DFT results

wurtzite-type ZnO with cadmium substituted on 8.33% of the cation sites, stress-free, Zn$_{44}$Cd$_{4}$O$_{48}$ SQS supercell, one configuration
functional: HSE06 on r2SCAN+rVV10 geometries
remark: this method missed its lab check
theoretical E$_{gap}$ (counting any defect levels): 2.35 eV

monolayer GeSe (SnS type), +4% equibiaxial strain, relaxation seeded with a polar structure
functional: r2SCAN+rVV10
remark: not checked against measurements
theoretical E$_{gap}$: 1.83 eV

T-phase (P4mm) bulk PbZr$_{0.5}$Ti$_{0.5}$O$_{3}$, ordered alloy, stress-free
functional: PBEsol on r2SCAN+rVV10 geometries
remark: not checked against measurements
theoretical E$_{gap}$: 2.39 eV

Ca-Ta codoped zincblende GaN with 4.17% and 2.08% of the cations replaced, respectively, stress-free, Ga$_{45}$Ca$_{2}$TaN$_{48}$ SQS supercell, one configuration
functional: HSE06 on r2SCAN+rVV10 geometries
remark: this method missed its lab check
theoretical E$_{gap}$ (counting any defect levels): 2.48 eV

Ge-substituted Pca2₁ Hf$_{0.5}$Zr$_{0.5}$O$_{2}$, 6.25% of cation sites, (001) film, -1% biaxial strain, one Hf$_{15}$Zr$_{15}$Ge$_{2}$O$_{64}$ SQS
functional: HSE06 on r2SCAN+rVV10 geometries
remark: not checked against measurements
theoretical E$_{gap}$ (counting any defect levels): 5.51 eV

wurtzite-type GaN with gadolinium substituted on 33.3% of the cation sites, (0001) film, -2% biaxial strain, one Ga$_{32}$Gd$_{16}$N$_{48}$ SQS
functional: HSE06 on r2SCAN+rVV10 geometries
remark: this method missed its lab check; 4f levels left out
theoretical E$_{gap}$ (counting any defect levels): 2.94 eV

In- and Nb-codoped o-HfO$_{2}$ (Pca2₁), In at 3.12% and Nb at 3.12% of the cation sublattice, stress-free, Hf$_{30}$InNbO$_{64}$ SQS supercell, one configuration
functional: HSE06
remark: not checked against measurements
theoretical E$_{gap}$ (counting any defect levels): 4.76 eV

Zn and Ta co-doped wurtzite AlN (8.33% and 4.17% of cation sites, respectively), stress-free, single Al$_{42}$Zn$_{4}$Ta$_{2}$N$_{48}$ special quasirandom structure, collective polarization reversal through the hexagonal-BN-like intermediate
functional: HSE06 on r2SCAN+rVV10 geometries
theoretical E$_{gap}$ (at the transition state): 2.92 eV

m-phase HfO$_{2}$ (P21/c) with a silicon content of 6.25% of all cations, film constrained in plane to the (001) net of the polar phase, biaxially strained by -3%, own lowest-energy orientation, alloy modeled by one Hf$_{30}$Si$_{2}$O$_{64}$ SQS
functional: HSE06 on r2SCAN+rVV10 geometries
remark: not checked against measurements
theoretical E$_{gap}$ (counting any defect levels): 5.43 eV

t-ZrO$_{2}$ (space group P42/nmc) co-doped with 6.25% Al and 3.12% Ce on cation sites plus 1.56% compensating V_O per O site, stress-free, Zr$_{29}$Al$_{2}$CeO$_{63}$ SQS supercell, one configuration
functional: PBEsol
remark: not checked against measurements
theoretical E$_{gap}$ (counting any defect levels): 2.17 eV

wurtzite AlN co-doped with 2.08% C and 2.08% O on the anion sublattice, no external stress, supercell composition Al$_{48}$CN$_{46}$O
functional: PBEsol
remark: the same calculation in HSE06 missed its lab check
theoretical E$_{gap}$ (counting any defect levels): 3.64 eV

monoclinic P21/c HfO$_{2}$ with 3.12% cation-site Be doping and 1.56% of O sites vacant for charge compensation, film constrained in plane to the (111) net of the polar phase, biaxially strained by +2%, own lowest-energy orientation, alloy modeled by one Hf$_{31}$BeO$_{63}$ SQS
functional: r2SCAN
remark: not checked against measurements
theoretical E$_{gap}$ (counting any defect levels): 4.20 eV

m-HfO$_{2}$ (P21/c), unstrained
functional: HSE06 on r2SCAN+rVV10 geometries
theoretical E$_{gap}$: 5.71 eV

rutile TiO2 with 1 Al for Ti and 1 interstitial H in 8 formula units, lowest arrangement found, (110) film at +2% biaxial strain, space group P1
functional: DD-PBE0 on r2SCAN+rVV10 geometries
remark: not checked against measurements
theoretical E$_{gap}$: 3.53 eV

0°-aligned HfSe$_{2}$ van der Waals bilayer with no lateral offset (AbC AbC), sites labeled bottom to top, uppercase for anions and lowercase for cations
functional: optB86b-vdW
remark: not checked against measurements
theoretical E$_{gap}$: 0.41 eV

Te-substituted Pca2₁ HfO$_{2}$, 6.25% of cation sites, stress-free, Hf$_{30}$Te$_{2}$O$_{64}$ SQS supercell, one configuration
functional: HSE06
remark: not checked against measurements
theoretical E$_{gap}$ (counting any defect levels): 4.88 eV